First-principles data

Compound & Space group & Method & Result \\
\hline
Ba3U2NpO9 & #164 & r2SCAN+U & magnetization 0.31 T \\
MgZn3Al & #11 & r²SCAN & zinc 3d occupation number per atom 10; E_F-referenced center of mass of the occupied Zn 3d partial DOS -8.04 eV; aluminum 3p occupation number per atom 3.2; E_F-referenced center of mass of the occupied Al 3p partial DOS -3.82 eV \\
Fe6CoRh & #65 & r²SCAN & colour parameter L* 79; a* value -1; CIE 1976 b* coordinate 1; chroma (C*_ab) 1 \\
Mo3SeCl7 & P3m1 & r2SCAN+U+rVV10 & separation of the two highest valence bands in the VBM spin channel 0.35 eV \\